First-principles data

HSE predicts that RuAg₂O₂F₄ (C2/m, #12) has a high-frequency dielectric constant ε_∞ of 4.54, a refractive index n of 2.13, a birefringence Δn of 0.932, a sub-bandgap reflectance of 0.130 and an electronic polarizability of 15.8 Å³ per formula unit.
r2SCAN and HSE06 gives K₂ReF₆ (potassium rhenium fluoride) (P-3m1, #164) a high-frequency dielectric constant ε_∞ of 2.18, an ε_ion of 4.29, a refractive index n of 1.48, a birefringence Δn of 0.022, a sub-bandgap reflectance of 0.037 and an electronic polarizability of 9.04 Å³ per formula unit.
HSE gives GaSnF5 (C2/c) a high-frequency dielectric constant ε_∞ of 2.69, a refractive index n of 1.64, a birefringence Δn of 0.092, a sub-bandgap reflectance of 0.059 and an electronic polarizability of 8.42 Å³ per formula unit.
r²SCAN predicts that intermetallic NbNiGa (F-43m, #216) has a high-frequency dielectric constant ε_∞ of 29.0, an ε_ion of 7.54, a refractive index n of 5.38, a birefringence Δn of 0.000, a sub-bandgap reflectance of 0.472 and an electronic polarizability of 10.0 Å³ per formula unit.